When one He atom in BSG dielectric containing four boron atoms per 15 silicon atoms (represented by Si₃₀B₈O₇₂) (lowest-energy solute site in one amorphous cell, centred 3.09 Å from the nearest atom of the solute-free host, minimum solute–host separation r(He–O) = 3.10 Å) is calculated with rev-vdW-DF2 on r2SCAN+rVV10 geometries (remark: not checked against measurements; the glass is a bond-switching model), the solution energy (from the free gas, negative if bound) is -0.06 eV.

We ran r2SCAN on the Sn_Si-Cᵢ complex in diamond cubic Si in Fd3̄m (net magnetization 0 μB (q = 0), 1 μB (q = -1)) (remark: such barriers missed their lab check, and real ones can be far lower) and found that its classical capture barrier from the configuration-coordinate curves (electron capture at charge 0) is 0.01 eV, its Marcus capture barrier (electron capture at charge 0) is 0.01 eV and its Marcus capture barrier (hole capture at charge -1) is 1.52 eV.

We ran ωB97M-V//ωB97X-D3(BJ) on the product complex of the gas-phase protolysis Ru(Me-amd)2(CO)2 + CH3CH(CH3)OH → Ru(CH3CH(CH3)O)(Me-amd)(CO)2 + HMe-amd (singlet; HMe-amd: N,N'-dimethylacetamidine, Me-amd: N,N'-dimethylacetamidinate) (remark: not checked against measurements) and found that its enthalpy at 298 K relative to the separated reactants is -57.3 kJ/mol.

We ran HSE06 ΔSCF on r2SCAN+rVV10 geometries on an O atom (bonded to O and 2 Hf of the surface) of adsorbed atomic O on hydroxyl-terminated monoclinic HfO₂ (1̄11) (terminal OH: 2.3 nm⁻², bridging OH: 2.3 nm⁻², H₂O: 2.3 nm⁻²) (areal coverage of 0.76 per square nanometer) (remark: not checked against measurements; less sure, as electrons probably drifted into a level that the hole pulls down) and found that its core-level O 1s binding-energy shift (relative to O bonded to 2 H in gaseous H2O) is -2.72 eV.

We ran r2SCAN+rVV10 on the reaction GeCl2(g) + Cl* → GeCl3* (insertion in a surface bond) at a surface Ge atom on (111) face of germanium capped with chlorine atoms (surface supercell of 1.25 nm²) (remark: not checked against measurements) and found that its adsorption energy before reaction (negative if bound) is -0.31 eV and its reaction energy (from the separated reactants to the product) is -0.30 eV.

We ran HSE06 on the C interstitial near the SiO₂/4H-SiC(11̄00) interface (d = 1.1 Å into a-SiO₂ (interface 1), coordination 1 C + 1 O for charge +2 and 1 O for charge -2) (remark: one site in one model; its rebonding leaves an atom further out short of a bond) and found that its net spin moment (charge state -1) is 1 μB, its length of the C atom's shortest bond, to O (charge state -1) is 1.182 Å, its intrinsic atomic orbital (IAO) charge of the C atom (charge state -1) is 0.27 e and its largest Hirshfeld spin of one atom, on C (charge state -1) is 0.47 μB.

We ran rev-vdW-DF2 on r2SCAN+rVV10 geometries on the reaction Si-Si + HCl → Si-Cl + H-Si of one molecule with one Si-Si bond in amorphous SiOₓ with x = 1.5 (modelled as Si44O66) (mean over 3 typical bonds) (remark: the same calculation in r2SCAN+rVV10 missed its lab check on reaction energies; the glass is a bond-switching model; many such bonds gave no path) and found that its reaction energy (from the free gas and the empty glass, negative if favourable) is -0.06 eV.

When an O atom (bonded to 2 In and 2 Ga at 2.01 to 2.11 Å) in amorphous ternary oxide containing indium and gallium in a mole ratio of 1 to 1 (defect-free quenched configuration #6) is calculated with LAK on r2SCAN geometries (remark: such values missed their lab check; a learned potential made the glass), the quadrupole coupling C_Q of ¹⁷O is 2.05 MHz.

We ran HISS + transition-state theory with a kT/h prefactor on an S vacancy near the interface between amorphous Al₂O₃ and monolayer MoS₂, Al₂O₃ on top (1.5 Å into the monolayer MoS2 from interface 1, total charge +2, reaction: H in the S vacancy + H on a nearby anion → the vacancy + H2) (remark: one path at one site in one model; a lower spin state wasn't relaxed; not checked against measurements) and found that its log10 of the zero-point-corrected forward rate per second (at 125 °C) is 4.7 and its log10 of the zero-point-corrected forward rate per second (at 400 °C) is 8.3.

We ran r2SCAN ΔSCF on an added O atom (bonded to 2 Ti at 2.01 to 2.20 Å and 2 Zr at 2.18 to 2.28 Å; 1.5 Å into the orthorhombic Hf0.5Zr0.5O2 from the electrode's outer plane that the polarization points away from) at interstitial O (1.5 Å into the orthorhombic Hf0.5Zr0.5O2 from the electrode's outer plane that the polarization points away from) in a stack of TiN(111)/Hf₀.₅Zr₀.₅O₂ (orthorhombic)/TiN(111) + 5.6 O/nm² (remark: atoms' shifts narrowly missed their lab check; one small model of the interface; the oxide has a head-to-head domain wall; includes a wider rearrangement of the stack; atoms move off their sites; the oxide's binding energies are probably too high) and found that its core-level O 1s binding energy (from the Fermi level, calibrated to one measured line) is 530.52 eV.

We ran LAK on r2SCAN geometries on an O atom (bonded to 2 Ga and 1 Zn; 2.87 Å from the defect) at an O vacancy (charge +2; the missing O was bonded to 2 Ga and 1 Zn; nearest metals Zn at 2.4 Å, Ga at 2.5 Å, Ga at 2.8 Å, Ga at 2.9 Å and Zn at 3.3 Å) in amorphous ternary oxide containing gallium and zinc in a mole ratio of 2 to 1 (remark: such values missed their lab check; a learned potential made the glass) and found that its quadrupole coupling C_Q of ¹⁷O is 5.37 MHz.

When gaseous HCOOMe (name: methyl formate) is calculated with G0W0@ωB97X-D3(BJ)//ωB97X-D3(BJ) (remark: not checked against measurements), the binding energy of occupied level 9 (counted from the highest, with levels of like energy grouped) is 20.3 eV, the binding energy of occupied level 10 (counted from the highest, with levels of like energy grouped) is 24.3 eV, the binding energy of occupied level 11 (counted from the highest, with levels of like energy grouped) is 32.0 eV and the binding energy of occupied level 12 (counted from the highest, with levels of like energy grouped) is 34.3 eV.

When the reaction O-H* + ZnEt2 → O-ZnEt* + C2H6 (first ligand exchange) on OH/H-terminated Si₀.₅Ge₀.₅(100), OH on the dimer Si and H on the dimer Ge, alternating sides along the row (surface supercell of 1.22 nm²) is calculated with transition-state theory on ωB97M-V//r2SCAN+rVV10 with a CCSD(T) cluster correction (remark: r2SCAN+rVV10 missed its lab check on barriers; one random arrangement of the alloy), the log10 of the rate of crossing the barrier in s⁻¹ (from the gas at 1 Torr, per free site, 100 °C) is -1.2, the log10 of the rate of crossing the barrier in s⁻¹ (from the gas at 1 Torr, per free site, 200 °C) is -1.0, the log10 of the rate of crossing the barrier in s⁻¹ (from the gas at 1 Torr, per free site, 300 °C) is -0.8, the log10 of the rate of crossing the barrier in s⁻¹ (from the gas at 1 Torr, per free site, 400 °C) is -0.7, the log10 of the rate constant of crossing the barrier in s⁻¹ (from the adsorbed state, 100 °C) is 1.3 and the log10 of the rate constant of crossing the barrier in s⁻¹ (from the adsorbed state, 200 °C) is 3.7.

When MoOCl4 adsorbed on Si-terminated Mo3Si(110) precovered with 7.4 Cl per nm² (1.35 nm² cell) is calculated with optB88-vdW//rev-vdW-DF2 (remark: the same calculation in rev-vdW-DF2 missed its lab check on clean surfaces; the layer rearranges into a higher form than its reference, and a lower one may exist; it binds differently on the clean surface), the change in adsorption energy from the clean surface (positive if weaker) is 2.21 eV.

We ran RPBE on rescaled r2SCAN geometries on a freestanding 0.56-nm-diameter nanowire oriented along the [100] direction of TiAl in P4/mmm (indexed to the four-atom unit cell, 6 atoms per translational repeat, i.e. Al₃Ti₃) (remark: this method missed its lab check on elements' work functions) and found that its work function is 3.54 eV.

When an O atom (bonded to 4 Zn; 3.30 Å from the defect) at an O vacancy holding one H (charge -1; as H on metal; the missing O was bonded to 1 Ga and 3 Zn; nearest metals Ga at 1.8 Å, Zn at 1.9 Å, Zn at 2.5 Å, Zn at 2.9 Å and Zn at 3.3 Å) in amorphous InGaZnO_x (In/Ga/Zn molar ratio 2/1/3) is calculated with r2SCAN (remark: not checked against measurements; a learned potential made the glass; it may ionize in a larger cell; metals trap two of the electrons, and in HSE06 such forms are almost never as stable as charge +1; without the cell's charged background, about 0.2 eV higher per unit of positive charge; with the core hole its sign may differ), the initial-state O 1s binding-energy shift (relative to its element's mean in the defect-free film) is -0.13 eV and the initial-state O 1s binding-energy shift (relative to the same atom without the defect) is -0.23 eV.

We ran r2SCAN on a Si vacancy close to the SiO₂/strained Si₀.₇₅Ge₀.₂₅(001) interface (in-plane lattice constant of Si) (Si₀.₇₅Ge₀.₂₅ side, 3.5 Å from interface 1, Ge_1Si_3 site, EF at Si₀.₇₅Ge₀.₂₅ VBM, Si chemical potential from Si) (remark: one site in one model; a nearby site is lower; a lower state of another sort isn't counted; not checked against measurements) and found that its formation energy (charge +1) is 4.23 eV and its formation energy (charge -2) is 4.56 eV.

When an F interstitial at the coincidence-lattice interface between Al₃Sc(111) and N-terminated wurtzite AlN(0001̄) (one solute per 1.16 nm² of interface, lattice-matched at 4:13 surface cells with a 13.9° twist, mismatch strain of 3.2% and 3.2% taken up by AlN) is calculated with r2SCAN (remark: not checked against measurements; an idealized interface, with no sites tried inside the AlN; the conductor would break within itself first; the fracture surfaces are metastable), the free-surface segregation energy from an interstitial site in bulk Al3Sc (negative if bound) (solute on the Al3Sc fracture surface) is -3.26 eV.

We ran ωB97M-V//ωB97X-D3(BJ) on gaseous FeH2 (name: iron dihydride) and found that its adiabatic electron affinity is 1.08 eV.

When Hf₀.₅Zr₀.₅O₂, tetragonal, S.G. P42/nmc, cation sites 6.25% Ca and 12.5% Ta (fully relaxed Hf₁₃Zr₁₃Ta₄Ca₂O₆₄ supercell, one special quasi-random structure) is calculated with PBEsol (remark: not checked against measurements; the tetragonal cell is distorted, and is tetragonal only on average), the shortest edge of the pseudocubic cell is 5.066 Å, the middle edge of the pseudocubic cell is 5.083 Å and the longest edge of the pseudocubic cell is 5.266 Å.

When F on N's site with added H near the interface of SiO2 on the polar faces of GaN (at a depth of 3.2 Å in GaN, measured from interface 1 between its Ga face (0001) and SiO₂) is calculated with HSE06 (remark: one site in one model; an unsure charge correction; its depth differs with its charge; this method missed its lab check), the transition level above valence band of GaN (+3/+1) is 1.57 eV.

We ran r2SCAN on α-Ga₂O₃ (R-3c) containing 2.6×10²¹ cm⁻³ substitutional Ge on Ga sites (6.25% site fraction) (neutral dopants in a periodic supercell, undoped r2SCAN lattice parameters, without SOC) (remark: not checked against measurements) and found that its Fermi level above the conduction band edge is 1.743 eV.

We ran optB88-vdW//rev-vdW-DF2 on CH₃CH₂CHC(ads) on the mixed Mo–Si termination of tetragonal MoSi₂(110) (remark: the same calculation in rev-vdW-DF2 missed its lab check) and found that its formation energy (against CH4(g) and H2(g)) is 2.52 eV.

We ran LAK on r2SCAN geometries on a Ga atom (bonded to 4 O at 1.81 to 1.87 Å) in amorphous InGaZnO_x (In/Ga/Zn molar ratio 10/1/1) (defect-free quenched configuration #5) (remark: such values missed their lab check; a learned potential made the glass) and found that its quadrupole coupling C_Q of ⁷¹Ga is -8.8 MHz.